A Zn atom (bonded to 4 O; 3.05 Å from the defect) at interstitial H (charge +1; as a hydroxyl; nearest metals Zn at 2.5 Å, In at 2.5 Å, Ga at 2.6 Å, Zn at 2.7 Å and Zn at 3.0 Å) in amorphous multicomponent oxide with In, Ga and Zn cations in a mole ratio of 5:1:6 was studied in LAK on r2SCAN geometries (remark: such values missed their lab check; a learned potential made the glass; includes a lasting rearrangement of the glass), where its quadrupole coupling C_Q of ⁶⁷Zn equals 14.9 MHz.

A Zn atom (bonded to 4 O; to 5 O without the defect; 2.41 Å from the defect) at interstitial H (charge -1; as a hydroxyl; nearest metals Zn at 2.4 Å, Ga at 2.7 Å, In at 2.8 Å, In at 2.9 Å and Zn at 3.3 Å) in amorphous InGaZnO4 was studied in HSE06 on r2SCAN geometries (remark: such values missed their lab check; a learned potential made the glass; metals trap two of the electrons, and in HSE06 such forms are almost never as stable as charge +1; includes a lasting rearrangement of the glass), where its quadrupole coupling C_Q of ⁶⁷Zn equals 27.4 MHz.

Within DFT-r2SCAN, a Zn atom (bonded to 5 O at 1.95 to 2.44 Å) in amorphous multicomponent oxide with In, Ga and Zn cations in a mole ratio of 2:1:1 (pristine structure from quench run 2) (remark: such values missed their lab check; a learned potential made the glass; the sign means little, as η is near 1) is found to have a quadrupole coupling C_Q of ⁶⁷Zn of 26.4 MHz and a field-gradient asymmetry η of 0.91.

A Zn atom (bonded to 4 O; 2.46 Å from the defect) at interstitial H (charge -1; as a hydroxyl; nearest metals Zn at 2.5 Å, Ga at 2.9 Å, In at 2.9 Å, Ga at 2.9 Å and In at 3.0 Å) in amorphous In-Ga-Zn oxide (In:Ga:Zn = 3:1:2) was studied in HSE06 on r2SCAN geometries (remark: such values missed their lab check; a learned potential made the glass; it may ionize in a larger cell; metals trap two of the electrons, and in HSE06 such forms are almost never as stable as charge +1), where its quadrupole coupling C_Q of ⁶⁷Zn equals 25.3 MHz.

Within LAK on r2SCAN geometries, a Zn atom (neighbours O at 1.93, 1.95, 2.18 and 2.19 Å; H at 1.90 Å; nearest metal In at 2.76 Å; 1.9 Å from the defect) at an O vacancy holding two H (charge +2; as one H on metal and a hydroxyl; the missing O was bonded to 3 In and 1 Zn; nearest metals Zn at 1.9 Å, In at 2.1 Å, In at 2.2 Å, In at 2.4 Å and In at 3.6 Å) in amorphous multicomponent oxide with In, Ga and Zn cations in a mole ratio of 4:1:1 (remark: such values missed their lab check; a learned potential made the glass) is found to have a quadrupole coupling C_Q of ⁶⁷Zn of 29.8 MHz and a field-gradient asymmetry η of 0.67.

Within HSE06 on r2SCAN geometries, a Zn atom (bonded to 5 O; 3.26 Å from the defect) at an O vacancy holding two H (charge +2; as one H on metal and a hydroxyl; the missing O was bonded to 2 In and 2 Zn; nearest metals In at 2.0 Å, Zn at 2.1 Å, In at 2.7 Å, Zn at 3.3 Å and Zn at 3.4 Å) in a-In-Zn-O (cation ratio In:Zn = 2:1) (remark: such values missed their lab check; a learned potential made the glass) is found to have a quadrupole coupling C_Q of ⁶⁷Zn of -20.9 MHz.

A Zn atom (bonded to 4 O at 1.96 to 2.12 Å) in a-In-Zn-O (cation ratio In:Zn = 1:5) (pristine structure from quench run 1) was studied in LAK on r2SCAN geometries (remark: such values missed their lab check; a learned potential made the glass), where its quadrupole coupling C_Q of ⁶⁷Zn equals -15.9 MHz.

Within LAK on r2SCAN geometries, a Zn atom (bonded to 5 O; to 6 O without the defect; 2.62 Å from the defect) at an O vacancy (charge 0; the missing O was bonded to 1 In, 1 Ga and 2 Zn; nearest metals Ga at 1.7 Å, In at 1.9 Å, Zn at 2.0 Å, Zn at 2.6 Å and Ga at 2.8 Å) in amorphous multicomponent oxide with In, Ga and Zn cations in a mole ratio of 2:1:3 (remark: such values missed their lab check; a learned potential made the glass; it may ionize in a larger cell) is found to have a quadrupole coupling C_Q of ⁶⁷Zn of 20.8 MHz.